First-principles data

compound	symmetry	case	method	remark	isotropic part of the ⁸⁹Y hyperfine tensor [MHz]	A<sub>dip</sub>(⁸⁹Y) (A∥ = A<sub>iso</sub> + 2A_dip) [MHz]
cubic Y2O3	Ia-3	Co on Y's site, charge -2, spin 1, on the Y site with 6 O at a mean 2.28 Å, about C1 symmetry, nucleus: Y with 6 O at 2.23 to 2.36 Å, 3.27 Å from the atom with the most spin	r2SCAN on HSE06 geometries	hardly checked against measurements for such a metal; the isotropic part lacks core polarization	1.74	0.32